First-principles data

When LBO (lithium triborate) is calculated with G0W0 from r2SCAN, the minimum direct G0W0 band gap (r2SCAN starting point) is 10.01 eV and the difference between the direct and fundamental band gaps (G0W0 from r2SCAN) is 0.00 eV. When it is measured, the band gap is 7.78 eV (298 K, direct).